First-principles data

At the optB88-vdW//rev-vdW-DF2 level, SiH3OCH(CH3)2* → CH3CH(CH3)O* + SiH3* on TiSi2(021) (C49, Si-term., a < c < b) (remark: the same calculation in rev-vdW-DF2 missed its lab check; DFT didn't follow the whole path) shows an activation barrier from the adsorbed reactant of 0.84 eV and an energy of the transition state relative to the gas-phase reactant of 0.17 eV.
According to r2SCAN+rVV10//rev-vdW-DF2, SiClF3* → SiF3* + Cl* on the Si-terminated NiSi2(111) surface (remark: the same calculation in rev-vdW-DF2 missed its lab check) has an activation barrier from the adsorbed reactant of 0.81 eV and an energy of the transition state relative to the gas-phase reactant of 0.52 eV.
At the r2SCAN+rVV10//rev-vdW-DF2 level, the reaction SiH* → H* + Si* on Ru/Si-terminated CsCl-type RuSi(110) (remark: the same calculation in rev-vdW-DF2 missed its lab check) shows an activation barrier from the adsorbed reactant of 0.58 eV.
At the rev-vdW-DF2 level, the decomposition of surface-bound CH3C(CH2)N to surface-bound CH3C(CH)N and hydrogen adatom on W(110) (remark: this method missed its lab check) shows an activation barrier from the adsorbed reactant of 0.35 eV.
According to RPBE//rev-vdW-DF2, CCHCHCHCCC* dissociation into CCHCHCHC* and C2* on the Al/Ni-terminated NiAl(110) surface has an activation barrier from the adsorbed reactant of 1.15 eV.
According to r2SCAN+rVV10//rev-vdW-DF2, the reaction SiHF2* → SiHF* + F* on Si-terminated hexagonal MoSi2(10-11) (remark: the same calculation in rev-vdW-DF2 missed its lab check; the surface itself rearranges; a pose with a barely broken bond is lower) has an activation barrier from the adsorbed reactant of 0.14 eV.
At the RPBE//rev-vdW-DF2 level, the reaction Al(CH3)(Cp)* → Al(CH3)* + (Cp)* on Al-terminated θ-CuAl2(001) (remark: a bond is so stretched that an adsorbate may be little more than its pieces; the top lies below the separated reactants or products) shows an activation barrier from the adsorbed reactant of -0.01 eV.
At the optB88-vdW//rev-vdW-DF2 level, CH2N* → CH2* + N* on the Si-terminated TaSi2(10-12) surface (remark: the same calculation in rev-vdW-DF2 missed its lab check; the surface itself rearranges) shows an activation barrier from the adsorbed reactant of 0.87 eV.
According to rev-vdW-DF2, the reaction Mo(OH)* → Mo* + OH* on Mo(321) (remark: this method missed its lab check) has an activation barrier from the adsorbed reactant of 0.48 eV.
According to r2SCAN+rVV10//rev-vdW-DF2, CH3C(C)CHC(C)CH3* dissociation into CH3C(C)CH* and CH3CC* on Ru(0001) (remark: the same calculation in rev-vdW-DF2 missed its lab check) has an activation barrier from the adsorbed reactant of 1.51 eV.
At the r2SCAN+rVV10//rev-vdW-DF2 level, the reaction cyclo[CH2CH2CHCHCH]* → CpH* + H* on Si-terminated MnP-type RhSi(011) (axes b < a < c) (remark: the same calculation in rev-vdW-DF2 missed its lab check) shows an activation barrier from the adsorbed reactant of 0.96 eV.
According to rev-vdW-DF2, SiBrI2* → SiI2* + Br* on the Si-terminated NbSi2(10-12) surface (remark: this method missed its lab check) has an activation barrier from the adsorbed reactant of 0.27 eV.
At the RPBE//rev-vdW-DF2 level, the decomposition of surface-bound CH2CHCHCO to surface-bound CHCHCHCO and hydrogen adatom on Rh(111) shows an activation barrier from the adsorbed reactant of 0.71 eV and an energy of the transition state relative to the gas-phase reactant of -0.73 eV.
At the r2SCAN+rVV10//rev-vdW-DF2 level, Ti(CH3)(NH)Cl3* dissociation into Ti(NH)Cl3* and CH3* on the N/Ti-terminated TiN(100) surface (remark: the same calculation in rev-vdW-DF2 missed its lab check) shows an activation barrier from the adsorbed reactant of 1.08 eV.
At the optB88-vdW//rev-vdW-DF2 level, CH2CHC* ⟶ CHCHC* + H* at the Ni-terminated (100) facet of δ-phase Ni2Si (lattice constants b < a < c) (remark: the same calculation in rev-vdW-DF2 missed its lab check) shows an activation barrier from the adsorbed reactant of 0.98 eV.
According to rev-vdW-DF2, the surface reaction CNH_ads → CN_ads + H_ads on CoAl(110), Al/Co termination (remark: this method missed its lab check) has an activation barrier from the adsorbed reactant of 0.62 eV.
According to r2SCAN+rVV10//rev-vdW-DF2, Ir(C2H5)Cl2* dissociation into IrCl2* and C2H5* on Ir(111) (remark: the same calculation in rev-vdW-DF2 missed its lab check; only an estimate, as no saddle converged) has an activation barrier from the adsorbed reactant of 0.47 eV.
At the r2SCAN+rVV10//rev-vdW-DF2 level, the surface reaction CH3_ads → CH2_ads + H_ads on CoSi(100), Co/Si termination (remark: the same calculation in rev-vdW-DF2 missed its lab check; the slab's lower magnetic state isn't used) shows an activation barrier from the adsorbed reactant of 0.57 eV.
At the rev-vdW-DF2 level, CHCHCHCHC* dissociation into CHCHCHC* and CH* on the Al/Ir-terminated IrAl(110) surface (remark: this method missed its lab check) shows an activation barrier from the adsorbed reactant of 1.12 eV.
According to RPBE//rev-vdW-DF2, the reaction Ta((CH3)3CN)(N(CH3)2)3(NH2)* → Ta((CH3)3CN)(N(CH3)2)3(NH)* + H* on N-terminated ε-TaN(10-11) has an activation barrier from the adsorbed reactant of 0.80 eV.
According to r2SCAN+rVV10//rev-vdW-DF2, the reaction HF* → F* + H* on Si-terminated CoSi2(111) (remark: the same calculation in rev-vdW-DF2 missed its lab check) has an activation barrier from the adsorbed reactant of 0.28 eV and an energy of the transition state relative to the gas-phase reactant of 0.04 eV.
According to rev-vdW-DF2, hydrogen loss from adsorbed CH3NH2 (CH3NH2* → CH3NH* + H*) on the Ni/Si-terminated NiSi(010) slab with bulk axes b < a < c (remark: this method missed its lab check) has an activation barrier from the adsorbed reactant of 0.66 eV and an energy of the transition state relative to the gas-phase reactant of -0.77 eV.
According to RPBE//rev-vdW-DF2, the bond scission of adsorbed SiH3OH that gives SiH3* and OH* on the Si-terminated (110) surface of Mo3Si has an activation barrier from the adsorbed reactant of 0.41 eV and an energy of the transition state relative to the gas-phase reactant of -0.55 eV.
At the RPBE//rev-vdW-DF2 level, the reaction Ti(N(CH3)2)* → Ti(CH3NCH2)* + H* on Si-terminated TiSi(210) (axes b < c < a) (remark: the barrier may be too low, as DFT didn't follow the whole path) shows an activation barrier from the adsorbed reactant of 0.89 eV.
According to RPBE//rev-vdW-DF2, the elementary step SiH3Br* + * → SiH3* + Br* on tetragonal WSi2(112) with Si termination (remark: the reactant is unbound in this method, so this means little) has an activation barrier from the adsorbed reactant of 0.32 eV.
At the r2SCAN+rVV10//rev-vdW-DF2 level, the reaction SiH3CH3* → CH3* + SiH3* on Si-terminated IrSi(011) (axes b < a < c) precovered with 3.2 (Cp) per nm² (slab area 1.57 × 10⁻¹⁴ cm² per cell) (remark: the same calculation in rev-vdW-DF2 missed its lab check on clean surfaces' barriers; only an estimate, as no saddle converged) shows an activation barrier from the adsorbed reactant of 1.76 eV, a reverse activation barrier from the separately adsorbed products of 3.20 eV and an energy of the transition state relative to the gas-phase reactant of 1.45 eV.
According to RPBE//rev-vdW-DF2, the reaction Zn(iPr-amd)* → Zn* + iPr-amd* on Cu(111) (iPr-amd: N,N'-diisopropylacetamidinate) (remark: the saddle has no imaginary mode on a rigid slab) has an activation barrier from the adsorbed reactant of 1.33 eV.
According to optB88-vdW//rev-vdW-DF2, the reaction Si(CH3)(OC(CH3)(CHC(CH3)(O)))* → SiOC(CH3)(CHC(CH3)(O))* + CH3* on Ni(111) (remark: the same calculation in rev-vdW-DF2 missed its lab check) has an activation barrier from the adsorbed reactant of 1.43 eV.
According to optB88-vdW//rev-vdW-DF2, the surface reaction AlH3Cl_ads → AlH2Cl_ads + H_ads on Al3Sc(111), Al/Sc termination (remark: the same calculation in rev-vdW-DF2 missed its lab check; the saddle has no imaginary mode on a rigid slab; the saddle is mainly another motion than the bond's breaking) has an activation barrier from the adsorbed reactant of 0.05 eV.
According to rev-vdW-DF2, the reaction Ti(CH3CH(CH3)O)2* → Ti(CH3CH(CH3)O)* + CH3CH(CH3)O* on Al-terminated Al3Ti(110) (remark: this method missed its lab check; the program warned about an electronic state) has an activation barrier from the adsorbed reactant of 1.13 eV.
According to r2SCAN+rVV10//rev-vdW-DF2, the loss of one F atom from adsorbed AlCl₂F to the Al/Rh-terminated RhAl(110) surface, leaving AlCl₂* and F* (remark: the same calculation in rev-vdW-DF2 missed its lab check) has an activation barrier from the adsorbed reactant of 0.88 eV and an energy of the transition state relative to the gas-phase reactant of -1.42 eV.
According to rev-vdW-DF2, the decomposition of surface-bound CH3N to surface-bound CH3 and nitrogen adatom on Co(0001) (remark: this method missed its lab check) has an activation barrier from the adsorbed reactant of 1.55 eV.